crystal; symmetry; case; theory; remark; result
adlayer of MoCp on Si-terminated Mo3Si(110); -; slab cell with a surface area of 2.03 nm²; rev-vdW-DF2; -; "work function of the adsorbate-covered surface at 0.5 per nm² 4.35 eV; q_Bader per adsorbate (average, 0.5 nm⁻²) 0.32 e; work function of the adsorbate-covered surface at 1.0 per nm² 4.11 eV; q_Bader per adsorbate (average, 1.0 nm⁻²) 0.28 e; work function of the adsorbate-covered surface at 1.5 per nm² 3.94 eV; q_Bader per adsorbate (average, 1.5 nm⁻²) 0.26 e"
an adlayer of CH3 on Si-terminated HfSi(210) (axes b < c < a); -; 1.07 nm² cell; rev-vdW-DF2; "at best metastable in rev-vdW-DF2; a forced packing, past saturation"; "work function of the adsorbate-covered surface at 13.1 per nm² 4.25 eV; q_Bader per adsorbate (average, 13.1 nm⁻²) -0.57 e"
NiSi (nickel monosilicide); Pnma, #62; free-standing 0.74 nm diameter [001] nanowire, modeled as a periodic Ni10Si10 cell of 20 atoms; DFT-r2SCAN; "this method missed its lab check on elements' work functions; partly reconstructed from the ideal cut"; work function 4.66 eV
rearranged form of bare C54-TiSi2(001), after adsorbing 11.5 Cl per nm²; -; 1.57 nm² slab cell; rev-vdW-DF2//r2SCAN+rVV10; a rebuilt layer, which a real surface needn't reach; "work function 5.47 eV; Δφ vs. the unmodified surface 0.89 eV"
an adlayer of atomic O on N-terminated ε-TaN(10-11); -; 1.12 nm² cell; rev-vdW-DF2; -; "work function of the adsorbate-covered surface at 0.9 per nm² 4.43 eV; q_Bader per adsorbate (average, 0.9 nm⁻²) -1.14 e; work function of the adsorbate-covered surface at 3.6 per nm² 4.91 eV; q_Bader per adsorbate (average, 3.6 nm⁻²) -1.13 e; work function of the adsorbate-covered surface at 5.4 per nm² 5.27 eV; q_Bader per adsorbate (average, 5.4 nm⁻²) -1.12 e"
RhAl (rhodium aluminide); Pm-3m, #221; free-standing 0.58 nm diameter [100] nanowire, modeled as a periodic Al3Rh3 cell of 6 atoms; RPBE on rescaled r2SCAN geometries; this method missed its lab check on elements' work functions; work function 3.95 eV
NiAl (nickel monoaluminide); Pm-3m, #221; free-standing 0.74 nm thick (111) film, atomic layers: 9, termination: Al on both faces; DFT-r2SCAN; this method missed its lab check on elements' work functions; work function 4.42 eV
pseudomorphic Ag on Ir(111); -; 2 monolayers; r2SCAN+rVV10; -; "work function Φ 4.78 eV; minimum interatomic distance between the first monolayer and substrate Ir 2.87 angstrom; first-layer Bader charge per atom 0.08 e; abs(μ_spin) per atom (Hirshfeld, top layer) 0.00 μ_B; top-layer εd relative to EF -4.59 eV"